Calculated properties

compound  space group  system  theory  remark  result
cubic AlPd  P2_13, No. 198  Pd excess of 0.2 at.%  PBEsol + transition-state theory with r2SCAN vibrations  the same calculation in r2SCAN missed its lab check on diffusion in compounds  Arrhenius activation energy at 300 °C of the net-transport (not tracer) diffusivity of Al 2.17 eV; log10 of the net-transport (not tracer) diffusivity of Al in cm²/s at 100 °C -31.9; log10 of the net-transport (not tracer) diffusivity of Al in cm²/s at 300 °C -21.7; log10 of the net-transport (not tracer) diffusivity of Al in cm²/s at 400 °C -18.9
tetragonal AlRe2  I4/mmm, No. 139  Re excess of 0.2 at.%  PBEsol + transition-state theory with r2SCAN vibrations  the same calculation in r2SCAN missed its lab check on diffusion in compounds; a lower path may exist  Arrhenius activation energy at 300 °C of the net-transport (not tracer) diffusivity of Al (in the basal plane) 5.17 eV; log10 of the net-transport (not tracer) diffusivity of Al in cm²/s at 100 °C (in the basal plane) -72.5; log10 of the net-transport (not tracer) diffusivity of Al in cm²/s at 300 °C (in the basal plane) -48.1; log10 of the net-transport (not tracer) diffusivity of Al in cm²/s at 400 °C (in the basal plane) -41.4
Al2Ca  Fd-3m  0.2 at.% excess Al  r2SCAN + transition-state theory with r2SCAN vibrations  this method missed its lab check on diffusion in compounds; a lower path may exist  Arrhenius activation energy at 300 °C of the net-transport (not tracer) diffusivity of Al 1.66 eV; log10 of the net-transport (not tracer) diffusivity of Al in cm²/s at 100 °C -29.2; log10 of the net-transport (not tracer) diffusivity of Al in cm²/s at 300 °C -21.6; log10 of the net-transport (not tracer) diffusivity of Al in cm²/s at 400 °C -19.2; prefactor of the net-transport (not tracer) diffusivity of Al 9e-08 cm²/s; activation volume of the net-transport (not tracer) diffusivity of Al 1.25 atomic volumes